formula & symmetry & system & theory & remark & result \\
\hline
tetragonal Co2AgCu & #139 & (100) slab, 3.6 Å film & vdW-DF & - & net magnetization 0.91 μ_B/atom \\
monoclinic AlB3N2P2 & #8 & 2D sheet, 2 layers & HSE12 & doubtful & electron affinity χ 3.35 eV \\